Computed values

compound & space group & method & remark & energy of mixing from YAg and ScAg in the Pm-3m structure [meV/atom] \\
\hline
YScAg2 & P4/mmm & LDA & doubtful: it includes the strain energy of another functional's geometry & 25.99 \\